First-principles data

AuPd2Pt (space group #12), (11-20) facet, d_slab = 6.9 Å; r2SCAN; avg. NN distance rNN 2.686 angstrom; slab thickness between the outermost nuclei 5.713 angstrom; minimum nearest-neighbour distance 2.535 angstrom
AuPdSrSi2 (space group #119), (100) facet, d_slab = 4.3 Å; r2SCAN; avg. NN distance rNN 2.542 angstrom; slab thickness between the outermost nuclei 2.468 angstrom; minimum nearest-neighbour distance 2.404 angstrom
CuIrMg3 (space group #63), (100) facet, d_slab = 4.4 Å; r2SCAN; avg. NN distance rNN 2.569 angstrom; slab thickness between the outermost nuclei 3.930 angstrom; minimum nearest-neighbour distance 2.527 angstrom
PtAgCu2 (space group P4/mmm), (110) surface, 5.9 Å film; r2SCAN; avg. NN distance rNN 2.593 angstrom; slab thickness between the outermost nuclei 4.144 angstrom; minimum nearest-neighbour distance 2.546 angstrom
AgPt (space group #166), (10-11) facet, d_slab = 9.6 Å; r2SCAN; avg. NN distance rNN 2.729 angstrom; slab thickness between the outermost nuclei 9.088 angstrom; minimum nearest-neighbour distance 2.670 angstrom
Pt2YSrP2 (space group #164), (11-20) facet, d_slab = 4.1 Å; r2SCAN; avg. NN distance rNN 2.507 angstrom; slab thickness between the outermost nuclei 2.611 angstrom; minimum nearest-neighbour distance 2.298 angstrom
AlAuTi, (11-20)-oriented film, about 11 Å thick, with tin in place of the outermost aluminum; PBEsol; avg. NN distance rNN 2.645 angstrom; geometric thickness (center to center of the outermost atoms) 9.389 angstrom; nearest-neighbour separation between a substitutional atom and the host film 2.766 angstrom
Tl5Br4I (space group #12), (110) facet, d_slab = 8.9 Å; HSE06; avg. NN distance rNN 3.126 angstrom; slab thickness between the outermost nuclei 8.075 angstrom; minimum nearest-neighbour distance 2.999 angstrom
Au4ZrSc5 (space group #123), (101) facet, d_slab = 9.8 Å; r2SCAN; avg. NN distance rNN 2.845 angstrom; slab thickness between the outermost nuclei 8.981 angstrom; minimum nearest-neighbour distance 2.766 angstrom
Al3As2Sb (space group #31), (100) facet, d_slab = 12.4 Å; HSE06; avg. NN distance rNN 2.480 angstrom; slab thickness between the outermost nuclei 11.29 angstrom; minimum nearest-neighbour distance 2.421 angstrom
HgMgS2 (space group #26), (010) facet, d_slab = 21.0 Å; HSE06; avg. NN distance rNN 2.460 angstrom; slab thickness between the outermost nuclei 19.03 angstrom; minimum nearest-neighbour distance 2.395 angstrom
orthorhombic LuFeO3 (space group Pnma), (001) surface, 10.1 Å film; HSE06; avg. NN distance rNN 2.001 angstrom; slab thickness between the outermost nuclei 9.551 angstrom; minimum nearest-neighbour distance 1.871 angstrom
NiFe8 (space group #139), (100) facet, d_slab = 8.4 Å; r2SCAN; avg. NN distance rNN 2.435 angstrom; slab thickness between the outermost nuclei 7.140 angstrom; minimum nearest-neighbour distance 2.394 angstrom
NiCo2Fe2 (space group #160), (11-20) facet, d_slab = 7.4 Å; r2SCAN; avg. NN distance rNN 2.349 angstrom; slab thickness between the outermost nuclei 6.687 angstrom; minimum nearest-neighbour distance 2.254 angstrom
NiScC2, (100)-oriented film, about 8 Å thick, with cobalt in place of the outermost nickel; PBEsol; avg. NN distance rNN 1.736 angstrom; geometric thickness (center to center of the outermost atoms) 6.674 angstrom; nearest-neighbour separation between a substitutional atom and the host film 1.958 angstrom
In2ScYN4 (space group #99), (110) facet, d_slab = 4.7 Å; HSE06; avg. NN distance rNN 2.218 angstrom; slab thickness between the outermost nuclei 2.435 angstrom; minimum nearest-neighbour distance 2.085 angstrom